First-principles data

AgAl (100) (P4/mmm, no. 123), 7.1 Å slab; MACE-MPA-0 (machine-learned potential); surface energy: 0.79 J/m²
WMo2O6 (P42/mnm), (001) surface, 4.0 Å film; DFT (PBEsol); surface energy: 1.62 J/m²
K$_{3}$WS$_{4}$ (001) (I-43m, no. 217), 11.4 Å slab; MACE-MPA-0 (machine-learned potential); surface energy: 0.22 J/m²
In$_{2}$Ga$_{2}$N$_{3}$As (11-20) (P3m1, no. 156), 8.9 Å slab; DFT (PBEsol); surface energy: 0.73 J/m²